DFT results

1. GaAs (space group F-43m), Cr on Ga's site at the As core of the 30° Shockley partial, Burgers vector 1/6⟨112⟩, line along ⟨110⟩, glide plane (111), core structure: glide set, with its core atoms paired along the line, one defect per 16.0 Å of line: HSE06 on r2SCAN geometries (remark: not checked against measurements; includes the potential of a charged line, which depends on the cell) (0/-1) transition level above the bulk valence band maximum for the defect at the dislocation core 0.18 eV
2. SiC (space group P63mc), Si vacancy at the Si core of the basal 90° Shockley partial, 4H polytype, Burgers vector 1/3⟨1-100⟩, line along ⟨11-20⟩, glide plane (0001), core structure: glide set, with the single-period reconstruction, one defect per 12.3 Å of line: r²SCAN (remark: not checked against measurements; a neighbour fills the vacancy at the core or in the bulk) Fermi level above the bulk VBM at which the defect in the bulk changes between charge states -2 and -3 2.33 eV
3. Si (space group Fd-3m, No. 227), B interstitial at the interstitial-type Frank partial dislocation, Burgers vector 1/3⟨111⟩, line along ⟨110⟩, fault plane (111), core structure: 5/7 ring, with every atom fourfold, one defect per 15.4 Å of line: r²SCAN (remark: not checked against measurements) (0/-1) transition level above the bulk valence band maximum for the defect at the dislocation core 0.26 eV, Fermi level above the bulk VBM at which the defect in the bulk changes between charge states +1 and -1 0.64 eV